InTaS2 (space group No. 194), r2SCAN structure | r²SCAN + Boltzmann transport with a constant mean free path (remark: not checked against measurements; without dispersion, so weakly bound layers or chains may lie too far apart) | transverse Lorentz-force magnetoresistance Δρ/ρ (mean over three axes, B × MFP = 100 T nm): 1.5 % | transverse Lorentz-force magnetoresistance Δρ/ρ (mean over three axes, B × MFP = 1000 T nm): 31 % | longitudinal Lorentz-force magnetoresistance Δρ/ρ_0 (three-axis mean, B × mean free path = 100 T nm): 0.41 % | longitudinal Lorentz-force magnetoresistance Δρ/ρ_0 (three-axis mean, B × mean free path = 1000 T nm): 7.5 %
single Ca adatom on suspended graphene with a tetravacancy made by removing one C atom and its three neighbours, each of its 6 edge atoms terminated by one H, at the transition state for passing through | r²SCAN+rVV10 | sheet distortion energy (E_dist): 0.91 eV
short-circuited Pt(001)/PbTiO3(001)/Pt(001) capacitor with a tetragonal P4mm film, 17 cation planes thick, ending in TiO2, fcc Pt strained to fit the film, abrupt single-domain model, with Zr in place of all the outermost cations at its top interface, polarized toward the top interface | PBEsol on r²SCAN+rVV10 geometries (remark: not checked against measurements; a band edge is near the Fermi level in r2SCAN+rVV10, so carriers may spill into the film) | change in the top electron barrier on going from the stoichiometric to the off-stoichiometric interface: 1.39 eV
gas-phase reaction PMe2 → PMe + Me | a collision-limit estimate on PBE0-D3(BJ) (remark: not checked against measurements) | log10 of an upper bound on the high-pressure rate constant in s⁻¹ at 200 °C: -13.7 | log10 of an upper bound on the high-pressure rate constant in s⁻¹ at 300 °C: -8.3 | log10 of an upper bound on the high-pressure rate constant in s⁻¹ at 400 °C: -4.5
amorphous indium zinc oxide with an atomic In:Zn ratio of 1:1, O atom (bonded to 3 In and 1 Zn; 3.20 Å from the defect) at interstitial H (charge +1; as a hydroxyl; nearest metals In at 2.3 Å, Zn at 2.5 Å, In at 2.6 Å, In at 2.6 Å and In at 2.9 Å) | LAK on r²SCAN geometries (remark: such values missed their lab check; a learned potential made the glass) | ¹⁷O NMR quadrupolar coupling parameter C_Q: 2.38 MHz
a shorted capacitor of tetragonal (P4mm) PbTiO3 (001) between SrO-ended SrRuO3(001) electrodes, 17 cation planes thick, ending in TiO2, cubic perovskite SrRuO3 strained to fit the film, abrupt single-domain model, with Hf in place of all the outermost cations at its top interface, polarized away from the top interface | r²SCAN+rVV10 (remark: not checked against measurements; sensitive to spin; carriers spilled into the film in r2SCAN+rVV10, so barriers and fields reflect a pinned band edge, not the interface) | electric displacement D at the film center: 62.3 μC/cm²
alpha-Ga2O3 (space group No. 167), N-on-O substitution (N_{O}) | HSE (remark: not checked against measurements) | E_ZPL (electron capture, initial charge 0): 2.44 eV | reorganisation energy λ for electron capture by a centre of charge 0: 1.36 eV | average phonon energy for electron capture in charge state 0: 57 meV | S (Huang–Rhys, lower bound) for e⁻ capture at q = 0: 23.7 | classical electron capture barrier for charge state 0: 0.21 eV | peak photon energy emitted if electron capture by the 0 charge state is radiative: 1.08 eV
the reaction SiClN(CH3)2* → N(CH3)2* + SiCl* on Si-terminated NbSi2(10-12) | rev-vdW-DF2 (remark: this method missed its lab check) | activation energy (E_a) relative to the adsorbed reactant state: 0.42 eV
monoclinic HfO2 (space group No. 14), Co interstitial (Co_{i}) | HSE (remark: a lower state may be missing; this method missed its lab check on levels) | emission FWHM at 300 K for hole capture in charge state +1: 0.72 eV
the gas-phase dissociation InF(OH)⁺ → InF⁺ + OH | ωB97M-V//ωB97X-D3(BJ) (remark: not checked against measurements) | dissociation energy D_0: 3.18 eV
F-covered monoclinic ZrO2(-111), 18.0 F atoms/nm², reaction Zr(OCH3)4* → Zr vacancy + Zr(OCH3)4(g) at a top Zr atom (originally bonded to already come out onto the surface, 6.4 Å from its site, and has 6 F), in a rebuilt form of the surface, 1.33 nm² cell | rev-vdW-DF2//r²SCAN+rVV10 (remark: not checked against measurements; includes a rearrangement of the surface; the surface has many rebuilt forms, and lower ones may exist; the surface is metastable, as it has a lower form) | desorption energy (E_des) of the etch product: 3.17 eV
γ-TiCu (space group P4/nmm), (001) top surface, current along [100], single crystal with fully diffuse surfaces | r²SCAN + a Boltzmann size-effect model (remark: not checked against measurements; its bulk resistivity comes from a calculation that missed its lab check) | electrical resistivity as a 5 nm thin film at 295 K: 22.5 μΩ-cm | electrical resistivity as a 10 nm thin film at 295 K: 19.4 μΩ-cm | electrical resistivity as a 20 nm thin film at 295 K: 17.7 μΩ-cm
InGaZnO4 (space group No. 10), vacancy-Al pair (V_{O}–Al_{Ga}), with its cations ordered, on the O site with 2 Ga + 2 Zn neighbours at a mean 1.99 Å, net spin 1 μB at charge +1 and 0 μB at charge 0, in a metastable form at charge +1 | HSE06 + one-dimensional multiphonon theory (remark: one charge is never the lowest (negative U); the pair isn't bound at some charges; near or past the s-wave limit, so it only shows fast capture; such values missed their lab check badly, and real capture can be far faster) | direct multiphonon electron capture cross-section at 300 K, charge state +1: 2e-12 cm² | direct multiphonon electron capture cross-section at 150 K, charge state +1: 4e-12 cm² | direct multiphonon electron capture cross-section at 450 K, charge state +1: 1.3e-12 cm² | nonradiative electron capture coefficient at 300 K, direct multiphonon emission, for a center initially in charge state +1: 4.6e-05 cm³/s | local Arrhenius activation energy of the electron-capture cross-section σ_n at about 300 K, trap charge +1 before capture: -0.03 eV
*SiHN(CH3)2 → *N(CH3)2 + *SiH on the Si-terminated (110) facet of Mo5Si3 | optB88-vdW//rev-vdW-DF2 (remark: not checked against measurements) | ΔE_rxn (species adsorbed separately): -0.33 eV
wurtzite Al0.67Sc0.33N with La on 8.33% of the cation sites, (0001) film at -2% biaxial strain, one quasi-random Al28Sc16La4N48 cell, single domain | GGA-PBEsol (remark: the same calculation in r2SCAN+rVV10 missed its lab check) | effective piezoelectric coefficient d33,f of a clamped film along the film normal: 9.23 pm/V
Si(110):H (1 H per top Si), etch step (*Si)(*SiH)2SiH + HCl(g) → (*SiH)2SiHCl + *SiH (HCl breaking the Si-Si back bond), 1.25 nm² cell | r²SCAN+rVV10 (remark: its k-points omit Γ, so the gap may be too wide) | E_HOMO (slab, before reaction, vs. vacuum): -5.31 eV | vacuum-referenced lowest unoccupied eigenvalue of the slab prior to the step: -3.23 eV
NiSi (space group No. 62), (201) surface, outer planes as cut: Si/Ni/Ni/Si at depths of 0.0/0.1/0.9/1.0 Å, axes: 5.2 × 3.4 × 5.6 Å | RPBE//rev-vdW-DF2 (remark: not checked against measurements) | surface energy: 1.87 J/m^2
non-crystalline Al2O3 with 7.2 surface OH groups per square nanometer, reaction SiMe3(NMe2) → SiMe3* + NMe2* (SiMe3(NMe2) = (dimethylamino)trimethylsilane), 1.11 nm² cell, gas at 10 Pa | transition-state theory on HSE06-D3(BJ)//r²SCAN+rVV10 (remark: r2SCAN+rVV10 missed its lab check on sticking probabilities; one patch of a glass that a learned potential made; the product can fall back, so it assumes a further step that takes 1 s; the slab has a lower form; with estimated vibrations) | log10 of the site-normalized net reaction rate in s⁻¹ at 150 °C, with competing channels neglected: -17.3 | log10 of the site-normalized net reaction rate in s⁻¹ at 250 °C, with competing channels neglected: -17.0 | log10 of the site-normalized net reaction rate in s⁻¹ at 350 °C, with competing channels neglected: -16.8 | log10 of the site-normalized net reaction rate in s⁻¹ at 450 °C, with competing channels neglected: -16.7
monoclinic ZrO2 of space group P21/c doped with Gd at a 6.25% cation-site fraction and F at a 3.12% anion-site fraction, stress-free, one quasi-random Zr30Gd2O62F2 cell | DFT-LDA | mean static k value at fixed strain: 19.2 | smallest principal value of ε_r^S (static): 15.8 | ε_2^S (static, ε_1^S ≤ ε_2^S ≤ ε_3^S, principal values): 20.2 | maximum principal value of the clamped static dielectric tensor (constant strain): 21.5
β-phase Si3N4(0001) with surface group densities of 6.0 nm⁻² (OH) and 6.0 nm⁻² (NH), reaction O-H* + Hf(NMe2)4 → O-Hf(NMe2)3* + HNMe2 (first ligand exchange), 1.50 nm² cell | rev-vdW-DF2//r²SCAN+rVV10 (remark: not checked against measurements) | adsorption energy prior to reaction, negative for binding: -0.67 eV | energy change on going from the separated reactants to the separated products: -1.42 eV | ΔE_rxn from the separated reactants to the adsorbed products, prior to desorption: -1.73 eV | product desorption energy: 0.31 eV
K3Au5Pb (space group No. 74), r2SCAN structure, axes a < c < b | HSE06 + Boltzmann transport with a constant relaxation time (remark: the same calculation in r2SCAN missed its lab check on Hall coefficients for a constant mean free path; a component's sign depends on the scattering that is assumed; so anisotropic that a polycrystal's value can lie far from the mean) | low-field Hall coefficient R_0 for H ∥ a at T = 295 K: -52.2 ×10⁻¹⁰ m³/C | ordinary R_H (B ∥ b, B → 0, 295 K): 4.54 ×10⁻¹⁰ m³/C | normal Hall coefficient at 295 K in a weak magnetic field parallel to c (negative for n-type conduction): -17.6 ×10⁻¹⁰ m³/C | ordinary Hall effect (OHE) coefficient averaged over orientations at 295 K (weak field, negative for electrons): -21.8 ×10⁻¹⁰ m³/C
the reaction CHOH* → CH* + OH* on Al/Ni-terminated NiAl(110) | r²SCAN+rVV10//rev-vdW-DF2 (remark: the same calculation in rev-vdW-DF2 missed its lab check) | activation energy (E_a) relative to the adsorbed reactant state: 0.22 eV
Cu (space group No. 225), Hf dissolved | optB86b-vdW on r²SCAN geometries (remark: the same calculation in r2SCAN missed its lab check on differences between solutes) | equilibrium vacancy-mechanism diffusion activation energy Q, measured from its lowest-energy site: 1.57 eV
an isolated pair of neutral Cr and Ba atoms, lowest electronic state found, head-on collision, by centre-of-mass energy | scalar-relativistic CCSD(T) (remark: not checked against measurements) | minimum approach distance at an energy of 1 eV: 2.347 Å | minimum approach distance at an energy of 30 eV: 1.403 Å | minimum approach distance at an energy of 100 eV: 1.111 Å | minimum approach distance at an energy of 300 eV: 0.867 Å | minimum approach distance at an energy of 1000 eV: 0.618 Å | minimum approach distance at an energy of 3000 eV: 0.4424 Å
intermediate of the gas-phase ligand exchange Nb((CH3)3CN)(N(CH3)2)3 + BH3 → NbH((CH3)3CN)(N(CH3)2)2 + BH2N(CH3)2, singlet, with both the old and the new bonds | ωB97X-D3(BJ) | Nb–N distance (bond broken in the reaction): 2.24 Å | bond order (Mayer) of the Nb–N bond broken on going from reactants to products: 0.32 | B–H distance (bond broken in the reaction): 1.26 Å | bond order (Mayer) of the B–H bond broken on going from reactants to products: 0.77 | Nb-H bond distance (bond that forms during the reaction): 2.15 Å | Mayer bond order of the new Nb–H bond made by the reaction: 0.19
acetic acid adsorbed on 4H-SiC(0001), with one OH on each top Si atom, coverage 1.02 per nm², intact | r²SCAN+rVV10 (remark: not checked against measurements; an idealized termination) | adsorption energy E_ads (negative = exothermic): -0.65 eV
the aqueous cleavage of the Si-O bond of SiH(OH)2-OSiH3 (a cluster model of hydrogen silsesquioxane) by water (helped by H3PO4), 3 further explicit waters, etchant at 1 mol/L, associative path | ωB97M-V/SMD//B3LYP-D4 (remark: this method missed its lab check) | ΔE_elec of the reactant complex vs. separated reactants: -52.3 kJ mol⁻¹ | TS1 electronic energy relative to the free reactants (Si-O bond forms): -5.7 kJ mol⁻¹ | first-intermediate (adduct) electronic energy relative to the free reactants: -11.5 kJ mol⁻¹ | second-step (H transfer) transition-state electronic energy relative to the reactants at infinite separation: 15.6 kJ mol⁻¹ | electronic energy of the second reaction intermediate (adduct) measured from the reactants at infinite separation: 12.2 kJ mol⁻¹ | electronic energy of transition state 3, where the silicon–oxygen bond breaks and hydrogen is transferred, relative to infinitely separated reactants: 20.8 kJ mol⁻¹
the gas-phase protolysis TiCl4 + H2O2 → Ti(OOH)Cl3 + HCl | CCSD(T)//ωB97X-D3(BJ) (remark: the same calculation in ωB97M-V missed its lab check on transition metals' reaction enthalpies) | Δ_rH(298 K): -12.3 kJ mol⁻¹
calcium-substituted zincblende GaN with a cation-site dopant fraction of 12.5% balanced by vacancies at 4.17% of the nitrogen positions, stress-free, one quasi-random Ga42Ca6N46 cell | DFT-LDA (remark: not checked against measurements) | relative energy with respect to the wurtzite phase: 38.1 meV per formula unit
wurtzite ZnO doped with 8.33% Ca on the cation sites, stress-free, one quasi-random Zn44Ca4O48 cell | DFT-LDA (remark: not checked against measurements) | unit-cell parameter a: 3.231 Å | c lattice parameter: 5.165 Å
the gas-phase dissociation GeCl(NMe2)2 → Ge(NMe2)2 + Cl | PBE0-D3(BJ)//ωB97X-D3(BJ) (remark: not checked against measurements) | BDE(0 K): 2.34 eV
LiIrGa2 (space group Fm-3m) | RPBE (remark: not checked against measurements) | combined area of the spin-up and spin-down Fermi surfaces: 36.8 Å⁻² | Fermi velocity averaged over the Fermi surface: 8.62 ×10⁵ m/s | electronic density of states at the Fermi energy, N(E_F): 0.414 states/(eV atom)